Computed values

Sr-Pd-Cu compound Sr₃Pd₇Cu₂ [R3̄m], at 2.5 GPa by PET-OMat-S (machine-learned potential) => mean atomic volume 18.8 Å3/atom
ordered MgGa₀.₅Al₁.₅O₄ [R3m] by DFT (PBEsol) => electron effective mass 0.34 m0
Ti-Mo compound Ti₄Mo₃ [I4/mmm] by r2SCAN meta-GGA => ρ 6.976 g/cc, average nearest-neighbor distance 2.707 angstrom, a-axis length 3.174 angstrom, unit-cell parameter c 22.65 angstrom, mean distance between the titanium site and the 8 closest atoms 2.813 angstrom
SnPbGe₃Si [Cm], Cm order with 57% unlike pairs by WC => electronic density of states near the Fermi level (within about 0.4 eV) 0.085 states/eV per atom